First-principles data

Task: estimate the r²SCAN result for Sc5Sn3 on top of 4H-SiC(0001).
Answer: interfacial energy σ 1.88 J m⁻²

Task: estimate the r²SCAN result for Pd3Pb on SiGe(110).
Answer: interfacial energy σ -0.58 J m⁻²

Q: What does r²SCAN give for NiGa on top of Ge(111)?
A: The interfacial energy σ is 0.74 J m⁻².

Q: What does r²SCAN give for WIr3 on top of ZnO(0001)?
A: The interfacial energy σ is 2.39 J m⁻².

Q: What does r²SCAN give for Mo3Si on top of InP(100)?
A: The interfacial energy σ is 0.97 J m⁻².

Task: estimate the r²SCAN result for CuSe2 on top of GaN(10-10).
Answer: interfacial energy σ 1.09 J m⁻²

Q: What does r²SCAN give for Zr on GaP(001)?
A: The interfacial energy σ is -1.84 J m⁻².

Task: estimate the r²SCAN result for ZrIr3 on top of Ga2AsP(001).
Answer: interfacial energy σ 0.23 J m⁻²

Q: What does r²SCAN give for VB on Si(110)?
A: The interfacial energy σ is 1.52 J m⁻².

Q: What does r²SCAN give for PdSn on top of InAlP2(110)?
A: The interfacial energy σ is 0.77 J m⁻².

Task: estimate the r²SCAN result for RhGa on top of α-Ga2O3(0001).
Answer: interfacial energy σ 1.58 J m⁻²

Task: estimate the r²SCAN result for PtSi on top of InGaAs2(001).
Answer: interfacial energy σ 0.80 J m⁻²